DFT results

## unsupported (111) nanosheet of 5 cation layers taken from the cubic P-43m polymorph of HfO₂, at -6% biaxial strain, bare, held to its symmetry
r²SCAN+rVV10 results
remark: not checked against measurements; includes the effect of the field from its faces' net charge; keeps its phase only while its symmetry is held
slab excess energy over the equally strained bulk, divided by the combined area of both faces: 0.997 J/m²
energy difference ΔE relative to the undeformed monoclinic (P21/c) bulk crystal: 562.5 meV per cation
E_rel with respect to the lowest minimum located for this film: 116 meV per cation

## free-standing ZrO₂ slab (parent phase: polar orthorhombic Pca21, orientation: (101), cation layers: 8), polar direction c, surface excess of 3 O per 37 Å² on each side, as peroxo species
r²SCAN+rVV10 results
remark: not checked against measurements; includes the effect of the field from its faces' net charge
surface excess energy per unit area relative to the parent crystal and gaseous O₂ at 0 K, averaged over both sides: 2.347 J/m²
formation energy relative to monoclinic P21/c bulk and gas-phase O₂ at 0 K: 713.8 meV per cation
reaction energy per O added to the bare film as a peroxide from O₂ (negative if favourable): 0.158 eV

## a free-standing (101) film of 8 cation layers cut from polar orthorhombic (Pca21) Hf0.5Zr0.5O2, polar axis c, Hf and Zr in alternate planes, in-plane lattice relaxed, with areas as cut, bare, faces named by its polarization as cut
r²SCAN on r²SCAN+rVV10 geometries results
remark: not checked against measurements; the film left that phase as it relaxed, and what it became depends on the search
surface excess energy per unit area relative to the parent crystal, averaged over both sides: 1.206 J/m²
energy difference E − E_m (m: bulk monoclinic P21/c phase): 400.9 meV per cation
difference in vacuum energy level, positively poled face minus negatively poled face: 0.20 eV